First-principles data

SOGGA run on ordered Zr₀.₄Ti₀.₆C (space group No. 71), (001)-oriented surface, 7.9 Å film (remark: doubtful: it includes the strain energy of another functional's geometry) finished: γ_surf = 3.57 J/m^2
PBEsol run on SmCo₂Ge₂ (space group No. 139), (101)-oriented surface, 3.7 Å film finished: γ_surf = 1.76 J/m^2